AlH3(N(CH3)3) adsorbed on Al/Sc-terminated Al3Sc(111) precovered with 2.5 acac per nm², 2.03 nm² cell, acac: acetylacetonate by rev-vdW-DF2 (remark: it may split as it lands) → net Bader charge on the adsorbate -0.55 e, work function change on adsorption -0.65 eV, highest harmonic wavenumber of the adsorbate 3067 cm-1